DFT results

Within B2GP-PLYP-D3(BJ)//ωB97X-D3(BJ), gaseous SiCl2BrI (name: bromodichloroiodosilane) (remark: not checked against measurements) is found to have an adiabatic electron affinity of 1.28 eV and an anion vertical detachment energy of 2.72 eV.